## antipolar orthorhombic (Pbca) HfO2 co-doped with 3.12 cat.% In and 3.12 cat.% Nb, fully relaxed, single Hf30InNbO64 SQS
r2SCAN meta-GGA results
remark: not checked against measurements
shortest edge of the pseudocubic cell: 5.005 Å
middle edge of the pseudocubic cell: 5.063 Å
longest edge of the pseudocubic cell: 5.228 Å

## antipolar orthorhombic Pbca ZrO2 with a scandium cation fraction of 6.25% and a compensating oxygen-vacancy concentration of 1.56% of O sites, lattice-matched to the polar phase's (111) plane under -1% biaxial strain, own minimum-energy orientation, cation disorder from a single Zr30Sc2O63 SQS
r²SCAN+rVV10 results
remark: not checked against measurements
shortest edge of the pseudocubic cell: 5.016 Å
middle edge of the pseudocubic cell: 5.086 Å
longest edge of the pseudocubic cell: 5.231 Å

## antipolar orthorhombic (Pbca) ZrO2 with Sc on 12.5% of the cation sites and F on 6.25% of the anion sites, stress-free, one quasi-random Zr28Sc4O60F4 cell
DFT-LDA results
remark: not checked against measurements
shortest edge of the pseudocubic cell: 4.982 Å
middle edge of the pseudocubic cell: 5.038 Å
longest edge of the pseudocubic cell: 5.199 Å

## P42/nmc-phase Hf0.5Zr0.5O2 whose cation sites are 6.25% Al and whose O sites are 1.56% vacant, the vacancies compensating the dopant, lattice-matched to the polar phase's (111) plane under -2% biaxial strain, own minimum-energy orientation, cation disorder from a single Hf15Zr15Al2O63 SQS
r2SCAN meta-GGA results
remark: not checked against measurements; the tetragonal cell is distorted, and is tetragonal only on average
shortest edge of the pseudocubic cell: 5.079 Å
middle edge of the pseudocubic cell: 5.097 Å
longest edge of the pseudocubic cell: 5.251 Å

## antipolar o-ZrO2 (Pbca), polar-phase (111) in-plane lattice, ε_∥ = +2%, this phase in its lowest-energy epitaxial orientation
DFT (PBEsol) results
remark: not checked against measurements
shortest edge of the pseudocubic cell: 5.075 Å
middle edge of the pseudocubic cell: 5.108 Å
longest edge of the pseudocubic cell: 5.293 Å

## tetragonal (P42/nmc) ZrO2 with Si on 12.5% of the cation sites, with the dopants filling adjacent cation planes in turn, normal to the polar phase's c axis, stress-free, Zr28Si4O64 cell
r2SCAN meta-GGA results
remark: not checked against measurements
shortest edge of the pseudocubic cell: 5.024 Å
middle edge of the pseudocubic cell: 5.048 Å
longest edge of the pseudocubic cell: 5.254 Å

## Ti-doped monoclinic ZrO2 (P21/c) with 6.25% of cation sites substituted, lattice-matched to the polar phase's (111) plane under -1% biaxial strain, own minimum-energy orientation, cation disorder from a single Zr30Ti2O64 SQS
r²SCAN+rVV10 results
remark: not checked against measurements; the monoclinic phase is strongly distorted
shortest edge of the pseudocubic cell: 5.060 Å
middle edge of the pseudocubic cell: 5.165 Å
longest edge of the pseudocubic cell: 5.377 Å

## P21/c ZrO2 with 3.12% of the cations replaced by Ba, charge-balanced by O vacancies at 1.56% site concentration, lattice-matched to the polar phase's (111) plane under +1% biaxial strain, own minimum-energy orientation, cation disorder from a single Zr31BaO63 SQS
DFT (PBEsol) results
remark: not checked against measurements
shortest edge of the pseudocubic cell: 4.950 Å
middle edge of the pseudocubic cell: 5.116 Å
longest edge of the pseudocubic cell: 5.321 Å

## Sc-W co-doped m-HfO2 (P21/c), 6.25 cat% Sc and 3.12 cat% W, fully relaxed, single Hf29Sc2WO64 SQS
DFT-LDA results
remark: not checked against measurements
shortest edge of the pseudocubic cell: 5.040 Å
middle edge of the pseudocubic cell: 5.133 Å
longest edge of the pseudocubic cell: 5.207 Å

## monoclinic (P21/c) HfO2, clamped to the polar phase's (111) plane at +2% biaxial strain, in its own lowest orientation
r2SCAN meta-GGA results
remark: not checked against measurements
shortest edge of the pseudocubic cell: 4.946 Å
middle edge of the pseudocubic cell: 5.114 Å
longest edge of the pseudocubic cell: 5.310 Å

## tetragonal (P42/nmc) ZrO2 with Ca on 3.12% of the cation sites and compensating vacancies on 1.56% of the O sites, clamped to the polar phase's (001) plane at -1% biaxial strain, in its own lowest orientation, one quasi-random Zr31CaO63 cell
DFT-LDA results
remark: not checked against measurements
shortest edge of the pseudocubic cell: 4.970 Å
middle edge of the pseudocubic cell: 5.050 Å
longest edge of the pseudocubic cell: 5.162 Å

## Y-Nb co-doped m-HfO2 (P21/c), 6.25 cat% Y and 6.25 cat% Nb, fully relaxed, single Hf28Y2Nb2O64 SQS
DFT-LDA results
remark: not checked against measurements
shortest edge of the pseudocubic cell: 5.057 Å
middle edge of the pseudocubic cell: 5.153 Å
longest edge of the pseudocubic cell: 5.218 Å

## P42/nmc-phase HfO2 whose cation sites are 6.25% Bi and whose O sites are 1.56% vacant, the vacancies compensating the dopant, fully relaxed, single Hf30Bi2O63 SQS
r²SCAN+rVV10 results
remark: not checked against measurements; the tetragonal cell is distorted, and is tetragonal only on average
shortest edge of the pseudocubic cell: 5.091 Å
middle edge of the pseudocubic cell: 5.101 Å
longest edge of the pseudocubic cell: 5.168 Å

## Sc-Mo co-doped m-ZrO2 (P21/c), 6.25 cat% Sc and 3.12 cat% Mo, fully relaxed, single Zr29Sc2MoO64 SQS
r²SCAN+rVV10 results
remark: not checked against measurements
shortest edge of the pseudocubic cell: 5.117 Å
middle edge of the pseudocubic cell: 5.220 Å
longest edge of the pseudocubic cell: 5.283 Å

## La-W co-doped m-Hf0.5Zr0.5O2 (P21/c), 12.5 cat% La and 6.25 cat% W, fully relaxed, single Hf13Zr13La4W2O64 SQS
DFT (PBEsol) results
remark: not checked against measurements; the monoclinic phase is strongly distorted
shortest edge of the pseudocubic cell: 5.162 Å
middle edge of the pseudocubic cell: 5.205 Å
longest edge of the pseudocubic cell: 5.443 Å

## tetragonal (P42/nmc) Hf0.5Zr0.5O2 with Sc on 6.25% of the cation sites and compensating vacancies on 1.56% of the O sites, clamped to the polar phase's (001) plane at -2% biaxial strain, in its own lowest orientation, one quasi-random Hf15Zr15Sc2O63 cell
DFT (PBEsol) results
remark: not checked against measurements
shortest edge of the pseudocubic cell: 4.933 Å
middle edge of the pseudocubic cell: 5.092 Å
longest edge of the pseudocubic cell: 5.128 Å

## monoclinic (P21/c) ZrO2 with Lu on 12.5% of the cation sites and Nb on 12.5% of the cation sites, stress-free, one quasi-random Zr24Lu4Nb4O64 cell
r²SCAN+rVV10 results
remark: not checked against measurements
shortest edge of the pseudocubic cell: 5.120 Å
middle edge of the pseudocubic cell: 5.233 Å
longest edge of the pseudocubic cell: 5.278 Å

## monoclinic (P21/c) ZrO2 with Ga on 6.25% of the cation sites and compensating vacancies on 1.56% of the O sites, clamped to the polar phase's (001) plane at +3% biaxial strain, in its own lowest orientation, one quasi-random Zr30Ga2O63 cell
r2SCAN meta-GGA results
remark: not checked against measurements
shortest edge of the pseudocubic cell: 5.120 Å
middle edge of the pseudocubic cell: 5.214 Å
longest edge of the pseudocubic cell: 5.439 Å

## Si-doped monoclinic ZrO2 (P21/c) with 6.25% of cation sites substituted, lattice-matched to the polar phase's (111) plane under +2% biaxial strain, own minimum-energy orientation, cation disorder from a single Zr30Si2O64 SQS
r²SCAN+rVV10 results
remark: not checked against measurements
shortest edge of the pseudocubic cell: 4.978 Å
middle edge of the pseudocubic cell: 5.184 Å
longest edge of the pseudocubic cell: 5.285 Å

## P42/nmc-phase ZrO2 whose cation sites are 9.38% Ca and whose O sites are 4.69% vacant, the vacancies compensating the dopant, fully relaxed, single Zr29Ca3O61 SQS
r²SCAN+rVV10 results
remark: not checked against measurements
shortest edge of the pseudocubic cell: 5.106 Å
middle edge of the pseudocubic cell: 5.125 Å
longest edge of the pseudocubic cell: 5.152 Å

## Ti:Hf0.5Zr0.5O2 in the antipolar Pbca phase, 6.25 cation% Ti, lattice-matched to the polar phase's (111) plane under 0% biaxial strain, own minimum-energy orientation, cation disorder from a single Hf15Zr15Ti2O64 SQS
r2SCAN meta-GGA results
remark: not checked against measurements
shortest edge of the pseudocubic cell: 5.014 Å
middle edge of the pseudocubic cell: 5.069 Å
longest edge of the pseudocubic cell: 5.245 Å

## HfO2:Gd,Ce (Pbcn, cation fractions 6.25% Gd and 3.12% Ce, compensating V_O on 1.56% of O sites), fully relaxed, single Hf29Gd2CeO63 SQS
DFT (PBEsol) results
remark: not checked against measurements
shortest edge of the pseudocubic cell: 4.980 Å
middle edge of the pseudocubic cell: 5.217 Å
longest edge of the pseudocubic cell: 5.666 Å

## antipolar orthorhombic (Pbca) ZrO2 with Y on 12.5% of the cation sites and compensating vacancies on 3.12% of the O sites, with the dopants filling adjacent cation planes in turn, normal to the polar phase's a axis, fully relaxed Zr28Y4O62 supercell
DFT (PBEsol) results
shortest edge of the pseudocubic cell: 5.082 Å
middle edge of the pseudocubic cell: 5.115 Å
longest edge of the pseudocubic cell: 5.251 Å

## tetragonal polymorph of Hf0.5Zr0.5O2 (P42/nmc) with tin replacing 37.5% of the host cations, fully relaxed, single Sn12Hf10Zr10O64 SQS
r2SCAN meta-GGA results
remark: not checked against measurements
shortest edge of the pseudocubic cell: 5.072 Å
middle edge of the pseudocubic cell: 5.074 Å
longest edge of the pseudocubic cell: 5.398 Å